Computed values

HfZrTaNbGe2 in C2/c; DFT (PBEsol); longitudinal sound speed in the polycrystalline material 4.891 km s⁻¹; polycrystalline transverse sound velocity 2.549 km s⁻¹; Debye temperature derived from elastic moduli 323.9 K
Sn4Ge2Si3C3 in Cm; PET-OMat-S (machine-learned potential); longitudinal sound speed in the polycrystalline material 5.111 km s⁻¹; polycrystalline transverse sound velocity 2.908 km s⁻¹; Debye temperature derived from elastic moduli 353.8 K
Ba4Cu in Pm-3m; SevenNet-0 (machine-learned potential); longitudinal sound speed in the polycrystalline material 2.392 km s⁻¹; polycrystalline transverse sound velocity 1.174 km s⁻¹; Debye temperature derived from elastic moduli 105.9 K
K3TeO4Cl in P-43m; MACE-MPA-0 (machine-learned potential); longitudinal sound speed in the polycrystalline material 3.851 km s⁻¹; polycrystalline transverse sound velocity 2.040 km s⁻¹; Debye temperature derived from elastic moduli 235.2 K
potassium tungstate in Fd-3m; PET-MAD-S 1.6 (machine-learned potential); longitudinal sound speed in the polycrystalline material 4.120 km s⁻¹; polycrystalline transverse sound velocity 2.288 km s⁻¹; Debye temperature derived from elastic moduli 292.0 K
Pt7Ag in Fm-3m; N12; longitudinal sound speed in the polycrystalline material 4.113 km s⁻¹; polycrystalline transverse sound velocity 1.911 km s⁻¹; Debye temperature derived from elastic moduli 258.2 K
inverse perovskite Ba3PbO; DFT (PBEsol); longitudinal sound speed in the polycrystalline material 3.365 km s⁻¹; polycrystalline transverse sound velocity 2.001 km s⁻¹; Debye temperature derived from elastic moduli 208.5 K
TaMo2N3 in R32; HSE12s; longitudinal sound speed in the polycrystalline material 7.765 km s⁻¹; polycrystalline transverse sound velocity 4.375 km s⁻¹; Debye temperature derived from elastic moduli 671.2 K
BaAg2HfSeS3 in P1; r2SCAN meta-GGA; longitudinal sound speed in the polycrystalline material 3.059 km s⁻¹; polycrystalline transverse sound velocity 1.496 km s⁻¹; Debye temperature derived from elastic moduli 168.7 K
Al4PAsSb2 in Pmm2; PBEsol+D4+SOC; longitudinal sound speed in the polycrystalline material 5.417 km s⁻¹; polycrystalline transverse sound velocity 2.972 km s⁻¹; Debye temperature derived from elastic moduli 338.7 K
NaLiMg2B2N4 in C222; BLYP; longitudinal sound speed in the polycrystalline material 7.378 km s⁻¹; polycrystalline transverse sound velocity 3.395 km s⁻¹; Debye temperature derived from elastic moduli 471.8 K
cubic TiS2 in Fd-3m; DFT (PBEsol); longitudinal sound speed in the polycrystalline material 5.314 km s⁻¹; polycrystalline transverse sound velocity 3.066 km s⁻¹; Debye temperature derived from elastic moduli 383.2 K [measured: TiS2 (P-3m1): Debye temperature 234 K (powder, calorimetric, from T^3 term, counting one atom per formula unit, low-temperature heat capacity)]
LuIrCoIn in F-43m; SevenNet-l3i5 (machine-learned potential); longitudinal sound speed in the polycrystalline material 3.747 km s⁻¹; polycrystalline transverse sound velocity 1.608 km s⁻¹; Debye temperature derived from elastic moduli 209.8 K
ScZrRhCu in F-43m; PET-OMAD-S (machine-learned potential); longitudinal sound speed in the polycrystalline material 4.948 km s⁻¹; polycrystalline transverse sound velocity 2.317 km s⁻¹; Debye temperature derived from elastic moduli 303.5 K
CeZn2GaAl in Imm2; r2SCAN meta-GGA; longitudinal sound speed in the polycrystalline material 4.913 km s⁻¹; polycrystalline transverse sound velocity 2.961 km s⁻¹; Debye temperature derived from elastic moduli 364.7 K
Y4Zr2C5N in Cm; DFT (PBEsol); longitudinal sound speed in the polycrystalline material 7.194 km s⁻¹; polycrystalline transverse sound velocity 4.187 km s⁻¹; Debye temperature derived from elastic moduli 567.6 K